First-principles data

[ωB97X-D3(BJ)] gaseous CoCp(C2Me2), name: (2-butyne)(cyclopentadienyl)cobalt (remark: a ground state's spin is unsure): Hirshfeld charge on the Co atom = 0.19 e, Hirshfeld charge on the cyclopentadienyl ligand = -0.16 e, Hirshfeld charge on the 2-butyne ligand = -0.03 e, Hirshfeld spin population on the Co atom = 1.94, Hirshfeld spin population on the cyclopentadienyl ligand = 0.13, Hirshfeld spin population on the 2-butyne ligand = -0.07
[r2SCAN] non-crystalline In-Ga oxide of metal composition In:Ga = 1:1, In atom (bonded to 5 O; 2.67 Å from the defect) at an O vacancy (charge +2; the missing O was bonded to 3 In; nearest metals In at 2.7 Å, In at 2.7 Å, Ga at 2.8 Å, In at 2.9 Å and In at 3.2 Å) (remark: such values missed their lab check, which had only other elements; a learned potential made the glass): quadrupole coupling C_Q of ¹¹⁵In = -196 MHz, field-gradient asymmetry η = 0.47
[DD-PBE0 on HSE06 geometries] monoclinic HfO2 (space group P21/c), Lu on Hf's site next to Si on Hf's site, charge 0, spin 1/2, about C1 symmetry, nucleus: O with 3 Hf at 2.05 to 2.12 Å, 2.72 Å from the atom with the most spin (remark: a lower, rearranged state exists): isotropic ¹⁷O hyperfine coupling a = -3.49 MHz, axial ¹⁷O hyperfine coupling b (A∥ = a + 2b) = -2.80 MHz, quadrupole coupling eQVzz/h of ¹⁷O = -0.70 MHz, net spin on the atom (in its Voronoi cell) = 0.015 electrons
[r2SCAN+rVV10] polar orthorhombic (Pca21) Hf0.5Zr0.5O2 with Sr on 6.25% of the cation sites and W on 6.25% of the cation sites, stress-free, Hf14Zr14Sr2W2O64 SQS supercell, one configuration (remark: not checked against measurements): mean optical permittivity = 4.96
[r2SCAN] tetragonal (P42/nmc) phase of ZrO2 doped with Ho on 6.25% of cation sites, with 1.56% of the O sites vacant for charge compensation, stress-free, Zr30Ho2O63 SQS supercell, one configuration (remark: not checked against measurements): mean optical permittivity = 5.02
[RPBE//rev-vdW-DF2] atomic O adsorbed on Ru(10-15) precovered with 1.2 dmbd per nm², 1.69 nm² cell, dmbd: 2,3-dimethylbutadiene (remark: the same calculation in rev-vdW-DF2 missed its lab check on clean surfaces): formation energy (against H2O(g) and H2(g)) = -0.54 eV
[r2SCAN on PBEsol geometries] cubic Rh (space group No. 225), random substitution of rhodium by tantalum, N_defects/N_sites = 2.9/100: rough share of the projected density of states at the Fermi level (on Rh) = 99 %, rough share of the projected density of states at the Fermi level (on Ta) = 1 %
[ωB97M-V//ωB97X-D3(BJ)] gaseous Co(SMe2), name: (dimethyl sulfide)cobalt (remark: not checked against measurements; a ground state's spin is unsure): adiabatic electron affinity (the anion is rearranged) = 1.77 eV